Simulation summary

At the DFT (PBEsol) level, Zn substituting for Co (6-fold site) in Co2Al5 (P63/mmc) (1 in 8) shows a D(E) averaged from about 0.4 eV below to about 0.4 eV above EF of 0.332 states/eV per atom.
At the DFT (r2SCAN) level, a neutral missing Sn atom in intermetallic LaAu5Ga2Sn (P4/mmm) (vs. pure elements, 36 atoms/cell) shows a formation energy of 0.51 eV.
At the DFT (r2SCAN) level, a (010) slab of nickel silver tin antimonide Ni3AgSn2Sb (Cm) (slab thickness = 6.2 Å) shows a D(E) averaged from about 0.2 eV below to about 0.2 eV above EF of 0.509 states/eV per atom.
According to hybrid DFT (HSE06), Y6AsPSb4 (Cmmm) has a theoretical band gap of 0.00 eV.